Calculated properties

Task: estimate the rev-vdW-DF2 result for the reaction CCHCHC* → CCHCC* + H* on Mo(110) (remark: not checked against measurements).
Answer: ΔE_rxn (species adsorbed separately) -0.01 eV

Q: What does r²SCAN+rVV10//rev-vdW-DF2 give for cyclo[C(CC)CCHCHCHCH]* + O* → cyclo[C(CC)CCCHCHCH]* + OH* on Ru(10-15) (remark: not checked against measurements)?
A: The ΔE_rxn (species adsorbed separately) is 0.44 eV.